Simulation summary

[Ta(C2H6O7P2)(OH)3(H2O)](aq), octahedral, singlet, ligand bound by 2 phosphoryl O, protonated at alcohol O and phosphoryl O ×2; ligand, in any protonation state: 1-hydroxyethane-1,1-diphosphonate by ωB97M-V/SMD//B3LYP-D4 with no outer waters => Wiberg bond order from Ta to the ligand's phosphoryl O 0.56, lowest Ta–OH WBI 0.95, maximum Ta–OH Wiberg bond index 1.05, Wiberg bond index (WBI) of the Ta–water bond 0.33